Co2Zn11 (I-43m) was studied in r²SCAN+rVV10//rev-vdW-DF2 (remark: not checked against measurements), where its temperature-dependent free energy of formation evaluated at 200 °C in the harmonic approximation equals -0.056 eV atom⁻¹, its temperature-dependent free energy of formation evaluated at 300 °C in the harmonic approximation equals -0.052 eV atom⁻¹ and its temperature-dependent free energy of formation evaluated at 400 °C in the harmonic approximation equals -0.048 eV atom⁻¹. Within ωB97M-V/SMD//B3LYP-D4, the aqueous cleavage of the Si-Si bond of SiH(OSiH3)(SiH3)-SiH3 (a cluster model of silicon's native oxide) by water (neat H₂O, associative path, 3 added explicit H₂O) (remark: this method missed its lab check) is found to have a gas-phase ΔEel part of the activation Gibbs energy at 25 °C of 153.6 kJ/mol, a continuum solvation term of the activation Gibbs energy ΔG‡ at 25 °C of -91.1 kJ/mol, a zero-point correction to the Gibbs free energy barrier at 25 °C of -0.9 kJ/mol, a finite-temperature enthalpy correction to the Gibbs free energy barrier (without ZPVE) at 25 °C of -2.1 kJ/mol and a -TΔS term in the Gibbs free energy barrier at 25 °C of 46.8 kJ/mol. the dissociation C2H7NO ⇌ C2H6NO⁻ + H⁺ in water (ligand, in any protonation state: ethanolamine) was studied in r²SCAN-D4/SMD//B3LYP-D4 with 12 explicit outer waters (remark: the method's mean absolute error on like measurements is 2.0 log units), where its −log Ka at 25 °C equals 11.0. An ordered monolayer of the phosphonic acid C12H27O3P (R-PO(OH)2 → RPO3* + H2, R = dodecyl) on bare Ru(0001) was studied in rev-vdW-DF2 (remark: this kind of calculation missed its lab check), where its packing density with the lowest energy per molecule among 3.17, 3.97 and 4.54 equals 4.54 molecules/nm². Within PBEsol ΔSCF on r²SCAN+rVV10 geometries, a surface N atom (bonded to 3 Si; 1.1 Å below the surface's top heavy atom; one of 3 alike) of β-Si3N4(0001) with 6.0 F and 6.0 NH per nm² (remark: its lab check passed, but had no case like this) is found to have a N 1s BE (vs. E_vac, one-point calibration to experiment) of 402.91 eV and a N 1s binding energy shift relative to the substrate peak of 0.11 eV. an O vacancy in amorphous In-Ga oxide (In:Ga = 1:5) (mean over sites) was studied in HSE (remark: a learned potential made the glass; probably too shallow; leaves out levels buried in the valence band, so may be too shallow), where its filled KS defect level referenced to the conduction-band minimum, charge 0 equals -2.01 eV. the Zr adatom on Al-terminated D023 Al3Zr(112) (unreconstructed surface, lowest-energy termination) was studied in r²SCAN (remark: not checked against measurements; may include the magnetism of the slab's underside; uses lower magnetic states in which it wasn't relaxed), where its Vineyard pre-exponential factor of the jump rate along [-110] equals 12 THz and its unstable-mode frequency at the saddle point, [-110] hop (magnitude) equals 1.5 THz. The reaction O-AlBr2* + H → O-AlBr* + HBr (ligand's removal by a hydrogen atom; following O-H* + AlBr3 → O-AlBr2* + HBr; the grafted Al is bonded to one O and one OH of the surface) on α-cristobalite SiO2(101) with 4.9 single silanols per nm² (1.63 nm² cell) was studied in transition-state theory on rev-vdW-DF2//r²SCAN+rVV10 (remark: not checked against measurements; the products lie above the transition state), where its log10 of the reaction rate per free site (s⁻¹) from the gas phase at 1 Torr and 100 °C equals -0.8, its log10 of the reaction rate per free site (s⁻¹) from the gas phase at 1 Torr and 200 °C equals 0.4, its log10 of the reaction rate per free site (s⁻¹) from the gas phase at 1 Torr and 300 °C equals 1.2 and its log10 of the reaction rate per free site (s⁻¹) from the gas phase at 1 Torr and 400 °C equals 1.8.